{"formula": "AlCo3", "sg": "Pm-3m", "case": "+1.5% biaxial strain in the (001) plane", "xc": "PBEsol", "orbital contribution to the magnetic moment of the most magnetic element [μ_B]": 0.084, "E_strain [meV atom⁻¹]": 0.758, "⟨σ∥⟩ (tension positive) [GPa]": 0.519}
{"formula": "L21 MnCo2Al", "case": "biaxially strained by +1.5% in the (001) plane", "xc": "LDA", "orbital contribution to the magnetic moment of the most magnetic element [μ_B]": 0.027}
{"formula": "NbCo3", "sg": "I4/mmm, No. 139", "xc": "optPBE-vdW", "orbital contribution to the magnetic moment of the most magnetic element [μ_B]": 0.032}
{"formula": "FePt2Ag", "sg": "P4/mmm, No. 123", "xc": "N12", "orbital contribution to the magnetic moment of the most magnetic element [μ_B]": 0.057}
{"formula": "Fe2Co", "sg": "P-3m1, No. 164", "case": "biaxially strained by +1.2% in the (0001) plane", "xc": "PBEsol", "orbital contribution to the magnetic moment of the most magnetic element [μ_B]": 0.054, "E_strain [meV atom⁻¹]": 4.015, "⟨σ∥⟩ (tension positive) [GPa]": 5.109}
{"formula": "L21 MnCo2Sn", "case": "uniaxial strain ε = +3% along [110]", "xc": "LDA", "orbital contribution to the magnetic moment of the most magnetic element [μ_B]": 0.029, "E_strain [meV atom⁻¹]": 8.110, "σ_uniaxial (tensile > 0) [GPa]": 7.137}
{"formula": "Fe3Ge", "sg": "Pm-3m, No. 221", "case": "uniaxial strain ε = -1% along [001]", "xc": "LDA", "orbital contribution to the magnetic moment of the most magnetic element [μ_B]": 0.071, "E_strain [meV atom⁻¹]": 0.349, "σ_uniaxial (tensile > 0) [GPa]": -0.813}
{"formula": "zincblende MnTe", "xc": "LDA", "orbital contribution to the magnetic moment of the most magnetic element [μ_B]": 0.051}
{"formula": "Mn3Ge", "sg": "Pm-3m, No. 221", "xc": "WC", "orbital contribution to the magnetic moment of the most magnetic element [μ_B]": 0.023}
{"formula": "NbRh2Fe", "sg": "P4/mmm, No. 123", "xc": "rVV10", "orbital contribution to the magnetic moment of the most magnetic element [μ_B]": 0.080}
{"formula": "FeNiAg2", "sg": "P4mm, No. 99", "case": "with the lattice vectors of FeNiCu2", "xc": "optPBE-vdW", "orbital contribution to the magnetic moment of the most magnetic element [μ_B]": 0.055}
{"formula": "VMnCoNi", "sg": "Pmmm", "xc": "LDA", "orbital contribution to the magnetic moment of the most magnetic element [μ_B]": 0.015, "Poisson's ratio from the Hill-averaged bulk and shear moduli": 0.276, "longitudinal wave velocity of the polycrystalline aggregate [km s⁻¹]": 7.163, "polycrystalline shear wave velocity [km s⁻¹]": 3.982, "θD^el [K]": 604.4}
{"formula": "MnAuCu", "sg": "I4mm, No. 107", "xc": "PBEsol", "orbital contribution to the magnetic moment of the most magnetic element [μ_B]": 0.001, "Poisson's ratio from the Hill-averaged bulk and shear moduli": 0.390}
{"formula": "MnCo", "sg": "Pm-3m, No. 221", "case": "uniaxial strain ε = +1.5% along [001]", "xc": "LDA", "orbital contribution to the magnetic moment of the most magnetic element [μ_B]": 0.029, "E_strain [meV atom⁻¹]": 1.550, "σ_uniaxial (tensile > 0) [GPa]": 3.114}
{"formula": "WCo7", "sg": "Fm-3m, No. 225", "case": "+2% biaxial strain in (001), no Poisson relaxation", "xc": "r2SCAN", "remark": "doubtful", "orbital contribution to the magnetic moment of the most magnetic element [μ_B]": 0.074, "E_strain [meV atom⁻¹]": 12.39, "⟨σ∥⟩ (tension positive) [GPa]": 5.509}
{"formula": "MoMnIrGe", "sg": "F-43m", "case": "-1% uniaxial strain along [001]", "xc": "PBEsol", "remark": "doubtful", "orbital contribution to the magnetic moment of the most magnetic element [μ_B]": 0.057, "E_strain [meV atom⁻¹]": 0.945, "σ_uniaxial (tensile > 0) [GPa]": -2.146}